Computed values

scalar-relativistic MP2 gives the beryllium–technetium neutral-atom pair in isolation (lowest-lying state found, classical elastic scattering, repulsive part of the interaction, vs. relative kinetic energy) (remark: not checked against measurements) a momentum transfer cross-section σ_mt at a collision energy of 100 eV of 2.17 Å², a momentum transfer cross-section σ_mt at a collision energy of 300 eV of 1.19 Å², a momentum transfer cross-section σ_mt at a collision energy of 1000 eV of 0.533 Å² and a momentum transfer cross-section σ_mt at a collision energy of 3000 eV of 0.220 Å². scalar-relativistic MP2 gives the yttrium–osmium neutral-atom pair in isolation (lowest-lying state found, classical elastic scattering, repulsive part of the interaction, vs. relative kinetic energy) (remark: not checked against measurements; far from CCSD(T), as second order isn't enough) a momentum transfer cross-section σ_mt at a collision energy of 100 eV of 4.77 Å², a momentum transfer cross-section σ_mt at a collision energy of 300 eV of 3.24 Å² and a momentum transfer cross-section σ_mt at a collision energy of 1000 eV of 1.91 Å². scalar-relativistic MP2 predicts that the chlorine–osmium neutral-atom pair in isolation (lowest-lying state found, classical elastic scattering, repulsive part of the interaction, vs. relative kinetic energy) (remark: not checked against measurements) has a momentum transfer cross-section σ_mt at a collision energy of 100 eV of 4.01 Å² and a momentum transfer cross-section σ_mt at a collision energy of 300 eV of 2.56 Å². scalar-relativistic ωB97M-V predicts that the silicon–gold neutral-atom pair in isolation (lowest-lying state found, classical elastic scattering, repulsive part of the interaction, vs. relative kinetic energy) (remark: not checked against measurements) has a momentum transfer cross-section σ_mt at a collision energy of 100 eV of 4.00 Å², a momentum transfer cross-section σ_mt at a collision energy of 300 eV of 2.52 Å², a momentum transfer cross-section σ_mt at a collision energy of 1000 eV of 1.33 Å² and a momentum transfer cross-section σ_mt at a collision energy of 3000 eV of 0.671 Å². scalar-relativistic r2SCAN gives an isolated pair of neutral Sc and I atoms (lowest electronic state found, classical scattering by the repulsive part of the potential, by centre-of-mass energy) (remark: not checked against measurements) a momentum transfer cross-section σ_mt at a collision energy of 100 eV of 4.97 Å², a momentum transfer cross-section σ_mt at a collision energy of 300 eV of 2.96 Å², a momentum transfer cross-section σ_mt at a collision energy of 1000 eV of 1.48 Å² and a momentum transfer cross-section σ_mt at a collision energy of 3000 eV of 0.743 Å². scalar-relativistic ωB97M-V gives the aluminum–technetium neutral-atom pair in isolation (lowest-lying state found, classical elastic scattering, repulsive part of the interaction, vs. relative kinetic energy) (remark: not checked against measurements) a momentum transfer cross-section σ_mt at a collision energy of 100 eV of 3.65 Å², a momentum transfer cross-section σ_mt at a collision energy of 300 eV of 2.18 Å², a momentum transfer cross-section σ_mt at a collision energy of 1000 eV of 1.06 Å² and a momentum transfer cross-section σ_mt at a collision energy of 3000 eV of 0.507 Å². scalar-relativistic LDA gives the barium–lanthanum neutral-atom pair in isolation (lowest-lying state found, classical elastic scattering, repulsive part of the interaction, vs. relative kinetic energy) (remark: not checked against measurements) a momentum transfer cross-section σ_mt at a collision energy of 100 eV of 6.58 Å², a momentum transfer cross-section σ_mt at a collision energy of 300 eV of 4.02 Å², a momentum transfer cross-section σ_mt at a collision energy of 1000 eV of 2.15 Å² and a momentum transfer cross-section σ_mt at a collision energy of 3000 eV of 1.14 Å². scalar-relativistic r2SCAN predicts that the carbon–rhenium neutral-atom pair in isolation (lowest-lying state found, classical elastic scattering, repulsive part of the interaction, vs. relative kinetic energy) (remark: not checked against measurements) has a momentum transfer cross-section σ_mt at a collision energy of 100 eV of 2.58 Å², a momentum transfer cross-section σ_mt at a collision energy of 300 eV of 1.58 Å², a momentum transfer cross-section σ_mt at a collision energy of 1000 eV of 0.794 Å² and a momentum transfer cross-section σ_mt at a collision energy of 3000 eV of 0.372 Å². scalar-relativistic ωB97M-V predicts that the neon–phosphorus neutral-atom pair in isolation (lowest-lying state found, classical elastic scattering, repulsive part of the interaction, vs. relative kinetic energy) (remark: not checked against measurements) has a momentum transfer cross-section σ_mt at a collision energy of 100 eV of 2.21 Å², a momentum transfer cross-section σ_mt at a collision energy of 300 eV of 1.29 Å², a momentum transfer cross-section σ_mt at a collision energy of 1000 eV of 0.547 Å² and a momentum transfer cross-section σ_mt at a collision energy of 3000 eV of 0.217 Å². scalar-relativistic r2SCAN gives the oxygen–iodine neutral-atom pair in isolation (lowest-lying state found, classical elastic scattering, repulsive part of the interaction, vs. relative kinetic energy) (remark: not checked against measurements) a momentum transfer cross-section σ_mt at a collision energy of 100 eV of 3.17 Å², a momentum transfer cross-section σ_mt at a collision energy of 300 eV of 1.90 Å², a momentum transfer cross-section σ_mt at a collision energy of 1000 eV of 0.921 Å² and a momentum transfer cross-section σ_mt at a collision energy of 3000 eV of 0.420 Å². scalar-relativistic ωB97M-V gives the cobalt–lanthanum neutral-atom pair in isolation (lowest-lying state found, classical elastic scattering, repulsive part of the interaction, vs. relative kinetic energy) (remark: not checked against measurements) a momentum transfer cross-section σ_mt at a collision energy of 100 eV of 3.97 Å², a momentum transfer cross-section σ_mt at a collision energy of 300 eV of 2.65 Å², a momentum transfer cross-section σ_mt at a collision energy of 1000 eV of 1.53 Å² and a momentum transfer cross-section σ_mt at a collision energy of 3000 eV of 0.817 Å². scalar-relativistic PBE0 predicts that the yttrium–molybdenum neutral-atom pair in isolation (lowest-lying state found, classical elastic scattering, repulsive part of the interaction, vs. relative kinetic energy) (remark: not checked against measurements) has a momentum transfer cross-section σ_mt at a collision energy of 100 eV of 4.63 Å², a momentum transfer cross-section σ_mt at a collision energy of 300 eV of 3.04 Å², a momentum transfer cross-section σ_mt at a collision energy of 1000 eV of 1.69 Å² and a momentum transfer cross-section σ_mt at a collision energy of 3000 eV of 0.878 Å². scalar-relativistic CCSD(T) predicts that an isolated pair of neutral F and S atoms (lowest electronic state found, classical scattering by the repulsive part of the potential, by centre-of-mass energy) (remark: not checked against measurements) has a momentum transfer cross-section σ_mt at a collision energy of 100 eV of 2.05 Å², a momentum transfer cross-section σ_mt at a collision energy of 300 eV of 1.23 Å², a momentum transfer cross-section σ_mt at a collision energy of 1000 eV of 0.526 Å² and a momentum transfer cross-section σ_mt at a collision energy of 3000 eV of 0.210 Å². scalar-relativistic MP2 predicts that the barium–osmium neutral-atom pair in isolation (lowest-lying state found, classical elastic scattering, repulsive part of the interaction, vs. relative kinetic energy) (remark: not checked against measurements; less sure, as one determinant describes the pair poorly; far from CCSD(T), as second order isn't enough) has a momentum transfer cross-section σ_mt at a collision energy of 300 eV of 3.78 Å², a momentum transfer cross-section σ_mt at a collision energy of 1000 eV of 2.23 Å² and a momentum transfer cross-section σ_mt at a collision energy of 3000 eV of 1.26 Å². scalar-relativistic PBE0 predicts that the aluminum–ruthenium neutral-atom pair in isolation (lowest-lying state found, classical elastic scattering, repulsive part of the interaction, vs. relative kinetic energy) (remark: not checked against measurements) has a momentum transfer cross-section σ_mt at a collision energy of 100 eV of 3.58 Å², a momentum transfer cross-section σ_mt at a collision energy of 300 eV of 2.17 Å², a momentum transfer cross-section σ_mt at a collision energy of 1000 eV of 1.07 Å² and a momentum transfer cross-section σ_mt at a collision energy of 3000 eV of 0.514 Å². scalar-relativistic CCSD(T) gives the rubidium–mercury neutral-atom pair in isolation (lowest-lying state found, classical elastic scattering, repulsive part of the interaction, vs. relative kinetic energy) (remark: not checked against measurements) a momentum transfer cross-section σ_mt at a collision energy of 100 eV of 5.43 Å², a momentum transfer cross-section σ_mt at a collision energy of 300 eV of 3.44 Å², a momentum transfer cross-section σ_mt at a collision energy of 1000 eV of 1.97 Å² and a momentum transfer cross-section σ_mt at a collision energy of 3000 eV of 1.08 Å².